{"compound": "rutile SnO2(110), hydroxylated with 4.7 terminal OH/nm² and 4.7 bridging OH/nm²", "system": "reaction O-H* + TiCl4 → O-TiCl3* + HCl (first ligand exchange), 1.29 nm² surface cell", "method": "RPBE//r2SCAN+rVV10", "remark": "not checked against measurements; sensitive to the slab's thickness", "precursor-state adsorption energy before reaction (negative = bound) [eV]": 0.53, "reaction energy from separated reactants to separated products [eV]": 0.38, "energy of the adsorbed products relative to the separated reactants, before desorption [eV]": 0.69}
{"compound": "beta-silicon nitride", "space_group": "#176", "system": "C substitutional on Si, M_tot = 0 μ_B at q = 0, M_tot = 1 μ_B at q = -1", "method": "DD-r2SCAN", "remark": "one charge is never the lowest (negative U); such values missed their lab check", "vertical emission energy for radiative electron capture at charge state 0 [eV]": 0.29, "vertical photoionisation energy for electron release from charge state -1 [eV]": 3.97, "vertical emission energy for recombination of a valence band hole with the defect in charge state -1 [eV]": 2.98, "vertical optical transition energy for hole ionization at q = 0 [eV]": 6.66}
{"compound": "indium substituting for hafnium near the interface of amorphous HfO2 on amorphous In3GaZn2O8", "system": "site in the amorphous HfO2 film, 2.1 Å off interface 2, CN = 7 (O)", "method": "TASK", "remark": "one site in one model; a metastable level in HSE06; the glass itself may hold the carrier; involves a charge at which the stack's own anions bond to each other; the same calculation in HSE06 missed its lab check", "Fermi level above the amorphous In3GaZn2O8 VBM at which charge states +1 and 0 have equal formation energy [eV]": 0.53}
{"compound": "uncovered monoclinic HfO2 (-111)", "system": "etch step *OH + *OH → *O + H2O(g) (H2O forming from OH and a neighbouring OH; once the site has reacted with 2 HF), 1.31 nm² surface cell", "method": "RPBE//r2SCAN+rVV10", "remark": "not checked against measurements; a higher saddle may lie on the way; the initial surface may have a lower form; the reference surface relaxed to a lower form; the saddle covers only a later part of the step", "barrier height [eV]": 1.43}
{"compound": "CH3CH(CH3)NCHCH adsorbed on Al-terminated NiAl(100)", "method": "rev-vdW-DF2", "remark": "this method missed its lab check", "formation energy referenced to gas-phase CH4, NH3 and H2 [eV]": 2.48}
{"compound": "HNMe2 adsorbed on GaAs(110), with one OH on each top Ga and one H on each top As", "system": "coverage 0.74 per nm², reacted: C2H8N (with H from the surface, unbound)", "method": "rev-vdW-DF2//r2SCAN+rVV10", "remark": "not checked against measurements; the surface is metastable, as it has a lower form; other products may be lower", "adsorption energy with surface reaction, referenced to the gas-phase molecule (exothermic negative) [eV]": -1.67}
{"compound": "hexagonal boron nitride", "system": "defect pair of antisite B on the N sublattice and the H interstitial, at the measured lattice, charge 0, spin 1/2, about Cs symmetry, nucleus: N with 3 B at 1.45 Å, 3.26 Å from the atom with the most spin, mean of 2 alike", "method": "PBEsol on HSE06 geometries", "¹⁴N Fermi contact hyperfine constant [MHz]": 2.00, "axial part b of the ¹⁴N hyperfine interaction (A∥ = a_iso + 2b) [MHz]": 0.86, "e²Qq/h (¹⁴N) [MHz]": 0.17, "Voronoi spin population of the atom [electrons]": 0.016}
{"compound": "Mo on an interfacial Ti site (coherent interface, C54 TiSi2(001) / O-terminated α-quartz SiO2(0001))", "system": "substituting on the most compressed Ti site, one solute atom per 0.59 nm², matched at 1:1 surface cells, rotated by 0.1°, SiO2 strained by -2.9% and -3.4%, with a the shortest axis and c the longest", "method": "DFT (r2SCAN)", "remark": "not checked against measurements; an idealized interface, with no sites tried inside the SiO2", "E_seg vs. substitutional solute in bulk TiSi2 (E_seg < 0: segregation favored) [eV]": 1.67}
{"compound": "MoO2F2 adsorbed on Mo(110) precovered with 23.2 B per nm²", "system": "1.12 nm² cell", "method": "rev-vdW-DF2", "remark": "this method missed its lab check on clean surfaces; it may split as it lands", "adsorption energy relative to that on the clean surface (positive = destabilized) [eV]": 2.23}
{"compound": "aluminum nitride", "system": "defect pair of a Ge substitutional on Al and a vacancy on the N sublattice, charge -1, spin 1/2, about Cs symmetry, nucleus: Al with 3 N at 1.94 to 1.98 Å, with the most spin", "method": "hybrid DFT (HSE06)", "remark": "this charge is never the stable one", "²⁷Al quadrupolar coupling constant [MHz]": 5.41, "asymmetry parameter of the electric-field-gradient (EFG) tensor": 0.78, "Voronoi spin population of the atom [electrons]": 0.182, "atomic s spin population ρs (PAW sphere) [electrons]": 0.005, "Np↑ − Np↓ in the atom's PAW sphere [electrons]": 0.029, "atomic d spin population ρd (PAW sphere) [electrons]": 0.019}
{"compound": "low-cristobalite SiO2(101) (single-silanol coverage: 4.9 nm⁻²)", "system": "band of the O-H stretch of hydrogen-bonded OH bonded to Si (the higher in wavenumber of 2 such; one mode per cell) at the reacting site after the step O-Hf(C5H5)(NMe2)2* → O-HfH(C5H5)(NMe2)* + MeN=CH2 (earlier: HfCp(NMe2)3 binds at O-H and loses NMe2 as HNMe2), cell area 1.6 nm²", "method": "DFT-PBEsol", "remark": "the product may have lower forms", "avg. bond length (stretching bonds) [Å]": 0.992}
{"compound": "alpha-alumina", "space_group": "#167", "system": "Pd substitutional on Al, charge 0, spin 1/2, about C1 symmetry, nucleus: Al with 6 O at 1.85 to 1.98 Å, 2.81 Å from the atom with the most spin", "method": "r2SCAN on HSE06 geometries", "²⁷Al quadrupolar coupling constant [MHz]": 1.48, "Voronoi spin population of the atom [electrons]": -0.002}
{"compound": "clean germanium (100) surface with p(2×2) dimer buckling", "system": "band of the wag of CH2 bonded to C and N (mixed with the umbrella of CH3 bonded to C; 4 modes per cell) at the reacting site after the step Hf(NEtMe)4 → Hf(NEtMe)3* + NEtMe*, cell area 1.3 nm²", "method": "r2SCAN+rVV10", "remark": "the product may have lower forms", "minimum harmonic wavenumber among the band's modes [1/cm]": 1363, "harmonic wavenumber of the highest mode in the band [1/cm]": 1375}
{"compound": "amorphous InZnO_x (In/Zn = 5/1)", "system": "O atom (neighbours In at 2.08 Å (which has 6 O), In at 2.09 Å (5 O), In at 2.12 Å (6 O), In at 2.53 Å (7 O)), undefected host, quenched structure no. 6, broadening width 1 eV, energies corrected to reproduce the experimental peak in ZnO", "method": "r2SCAN with half a core hole", "remark": "not checked against measurements; a learned potential made the glass", "O K-edge XANES peak height (absolute cross section, peak 1 of 2) [Mb]": 1.00, "absolute height of the 2nd of 2 peaks in the oxygen K-edge absorption spectrum [Mb]": 0.94}
{"compound": "PbZrO3", "space_group": "Pbam", "system": "interstitial As", "method": "G0W0 from r2SCAN + r2SCAN relaxation energies", "remark": "a lower state may be missing; the host's gap is unsure; not converged with the cell's size; not checked against measurements", "(3+/2+) level relative to the valence band maximum [eV]": 2.24, "(-/3-) level relative to the valence band maximum [eV]": 3.01}
{"compound": "cadmium telluride", "system": "vacancy on the Cd sublattice, lowest formation energy configuration for each q", "method": "DFT (r2SCAN)", "remark": "not checked against measurements", "(0/2-) level relative to the valence band maximum [eV]": 0.22, "linear pressure coefficient of ε(0/-2) − E_VBM [meV/GPa]": -69, "pressure coefficient of the (0/-2) transition level relative to the conduction band, as depth below the CBM [meV/GPa]": 148}
{"compound": "amorphous oxide with a metal composition of In:Ga:Zn = 1:2:1", "system": "Ga atom (neighbours O at 1.90, 1.92, 1.99 and 2.01 Å; H at 1.63 Å; nearest metal Ga at 2.84 Å; 1.63 Å from the defect) at interstitial H (charge -1; as H on metal; nearest metals Ga at 1.6 Å, Ga at 1.8 Å, Ga at 2.8 Å, In at 3.0 Å and Ga at 3.2 Å)", "method": "HSE06 ΔSCF on r2SCAN geometries", "remark": "not checked against measurements; a learned potential made the glass; usually not the lowest form at this charge; without the cell's charged background, about 0.2 eV higher per unit of positive charge", "Ga 2p XPS binding energy shift vs. the mean over Ga atoms in the defect-free film [eV]": -0.68}
{"compound": "H loss from SiH3CH3* to give SiH2CH3* and H* on the Si-terminated (10-12) facet of TaSi2 already carrying 6.5 I adatoms per nm²", "system": "surface cell area 1.53 nm²", "method": "RPBE//rev-vdW-DF2", "remark": "an adsorbed state may be short-lived; the surface itself rearranges; the barrier may be far too high, as the path may not begin at the reactant's lowest pose; the layer rearranges into a higher form than its reference, and a lower one may exist; the search may have missed a lower arrangement of the layer; the barrier may be far too high, as the top wasn't joined to the reactant; getting through the layer probably has a higher barrier; no saddle, as the path falls straight to the products", "maximum energy along the proposed path relative to the separately adsorbed products [eV]": 0.46}
{"compound": "Hf on Si's site near the interface of HfO2 on Si(001)", "system": "1.3 Å into the Si from interface 2, the lower (001) face of Si against HfO2, at a site bonded to 4 Si", "method": "HISS", "remark": "one site in one model; one charge is only metastable; includes a wider rearrangement of the stack", "0/-1 CTL with respect to the VBM of Si [eV]": 1.43}
{"compound": "amorphous GaZnO_x (Ga/Zn = 5/1)", "system": "Ga atom (bonded to 4 O at 1.84 to 1.88 Å) (the lower in coupling of 2 such), defect-free, melt-quenched sample 3", "method": "HSE06 on r2SCAN geometries", "remark": "such values missed their lab check; a learned potential made the glass", "C_Q (e²qQ/h) of ⁷¹Ga [MHz]": -8.7}
{"compound": "rutile germanium dioxide", "system": "Pd substitutional on Ge, charge -1, spin 1/2, about C2h symmetry, nucleus: Ge with 6 O at 1.80 to 1.92 Å, 3.47 Å from the atom with the most spin, mean of 4 alike", "method": "PBEsol on HSE06 geometries", "germanium-73 quadrupole coupling constant (QCC) [MHz]": 33.2, "Voronoi spin population of the atom [electrons]": 0.005}
{"compound": "gaseous Fe(CO)4(NMe3)⁺", "system": "cation of: tetracarbonyl(trimethylamine)iron", "method": "ωB97M-V//ωB97X-D3(BJ)", "2S+1 (ground state)": 2}
{"compound": "amorphous oxide with a metal composition of In:Ga:Zn = 1:3:2", "system": "O atom (bonded to 3 Ga; 3.00 Å from the defect) at an O vacancy holding one H (charge +1; as H on metal; the missing O was bonded to 2 Ga and 1 Zn; nearest metals Ga at 1.8 Å, Ga at 1.9 Å, Zn at 2.2 Å, Ga at 2.9 Å and Zn at 3.4 Å)", "method": "DFT (r2SCAN)", "remark": "such values missed their lab check; a learned potential made the glass", "¹⁷O C_Q [MHz]": 5.90, "EFG tensor asymmetry": 0.38}
{"compound": "bixbyite indium oxide", "space_group": "#206", "system": "Mo substitutional on In, charge +2, spin 1/2, on the In site with 6 O at a mean 2.19 Å, about C2 symmetry, nucleus: In with 6 O at 2.16 to 2.31 Å, 3.82 Å from the atom with the most spin, mean of 2 alike", "method": "hybrid DFT (HSE06)", "remark": "rough, as it's sensitive to the k-mesh; the isotropic part lacks core polarization", "isotropic hyperfine coupling constant a_iso for ¹¹⁵In [MHz]": 8.49, "b(¹¹⁵In) (A∥ = a + 2b) [MHz]": 0.65}
{"compound": "insertion reaction GeCl4 + SiHCl → GeCl3SiHCl2 in the gas phase", "method": "ωB97M-V//ωB97X-D3(BJ)", "Eckart tunneling correction factor for the highest transition state at 100 °C": 1, "Eckart tunneling correction factor for the highest transition state at 200 °C": 1, "Eckart tunneling correction factor for the highest transition state at 300 °C": 1, "Eckart tunneling correction factor for the highest transition state at 400 °C": 1}
{"compound": "GeS2 with an amorphous structure", "system": "one CH4 molecule, at the bottleneck in one periodic cell, closest contact 2.37 Å between H of the gas and S of the glass, opening centred 2.38 Å from the nearest atom of the undisturbed structure", "method": "PBE0-D3(BJ) on r2SCAN+rVV10 geometries", "remark": "not checked against measurements; a learned potential made the glass; the top is approximate, as no saddle converged", "permeation activation energy EP (maximum along the most favorable pathway through the glass, measured from the free gas) [eV]": 0.74, "migration barrier from the lowest-energy site to the highest saddle point on the most favorable path through the glass [eV]": 0.98}
{"compound": "magnesium oxide", "system": "defect pair of a N substitutional on O and the H interstitial, charge +1, spin 1/2, about Cs symmetry, nucleus: H with 1 N at 1.02 Å and 3 Mg at 1.89 to 1.94 Å, part of the defect, 1.02 Å from the atom with the most spin", "method": "hybrid DFT (HSE06)", "¹H isotropic hyperfine coupling constant [MHz]": -44.3, "T(¹H) (A∥ = A_iso + 2T) [MHz]": 24.2, "Voronoi spin population of the atom [electrons]": 0.045, "atomic s spin population ρs (PAW sphere) [electrons]": -0.011, "Np↑ − Np↓ in the atom's PAW sphere [electrons]": 0.007}
{"compound": "the reaction SiH3CH3* → CH3* + SiH3* on Ni-terminated δ-Ni2Si(100) (axes b < a < c) precovered with 7.6 CH3 per nm²", "system": "1.05 nm² cell", "method": "RPBE//rev-vdW-DF2", "remark": "the layer rearranges into a higher form than its reference, and a lower one may exist; the search may have missed a lower arrangement of the layer; only an estimate, as no saddle converged; the reactant is unbound in this method, so this means little", "reaction barrier measured from the adsorbed reactant [eV]": 3.51}
{"compound": "amorphous oxide with a metal composition of In:Ga:Zn = 1:4:1", "system": "In atom (bonded to 6 O; 2.72 Å from the defect) at interstitial H (charge -1; as a hydroxyl; nearest metals Ga at 2.4 Å, In at 2.7 Å, Ga at 3.0 Å, Ga at 3.3 Å and Ga at 3.4 Å)", "method": "HSE06 on r2SCAN geometries", "remark": "such values missed their lab check, which had only other elements; a learned potential made the glass; metals trap two of the electrons, and in HSE06 such forms are almost never as stable as charge +1; includes a lasting rearrangement of the glass", "¹¹⁵In quadrupolar coupling constant C_Q [MHz]": 154}
{"compound": "C-type scandium oxide", "system": "Co interstitial, at the global minimum of its migration energy profile", "method": "hybrid DFT (HSE06)", "remark": "the supercell may bias an open shell's anisotropy; not checked against measurements", "lowest eigenvalue of the elastic dipole tensor in charge state +1, with the Fermi level at the VBM (positive for lattice expansion) [eV]": 6.7, "elastic dipole P_mid (intermediate eigenvalue, positive for outward expansion of the crystal), charge +1, EF = VBM [eV]": 6.7, "largest eigenvalue of the defect force-dipole tensor at charge +1, with the Fermi level at the valence band edge (positive when the defect expands the lattice) [eV]": 7.6}
{"compound": "the reaction 1/2 [Cu(Me-amd)]2(g) + 1/2 H2(g) → Cu(s) + HMe-amd(g)", "system": "HMe-amd: N,N'-dimethylacetamidine, Me-amd: N,N'-dimethylacetamidinate", "method": "r2SCAN+rVV10//rev-vdW-DF2", "remark": "this method missed its lab check, putting depositions too far uphill", "ΔE_elec of reaction [eV]": -0.88, "reaction free energy at 200 °C with each gas at 1 bar [eV]": -0.94, "reaction free energy at 300 °C with each gas at 1 bar [eV]": -0.98, "reaction free energy at 400 °C with each gas at 1 bar [eV]": -1.01}
{"compound": "4H-silicon carbide", "system": "defect pair of a Mg substitutional on Si and a vanadium substitutional on Si, 4H polytype, charge +1, spin 1, on the hexagonal site of Si and the quasi-cubic site of Si, about Cs symmetry, nucleus: Mg with 4 C at 2.09 to 2.16 Å, part of the defect, 2.12 Å from the atom with the most spin", "method": "r2SCAN on HSE06 geometries", "remark": "the isotropic part lacks core polarization", "A_iso(²⁵Mg) [MHz]": 6.06, "b(²⁵Mg) = (A∥ − a)/2 [MHz]": 1.52}